ordered AlSb0.5As0.5 [P-4m2], gold on the aluminum site, alloy with ordered site occupancies
functional: DD-RSH-CAM
distance from the Au atom to its nearest neighbour, As (charge -1): 2.54 Å
displacement of the Au atom from the lattice site (charge -1): 0.15 Å
distance from the Au atom to its nearest neighbour, As (charge -2): 2.53 Å
displacement of the Au atom from the lattice site (charge -2): 0.16 Å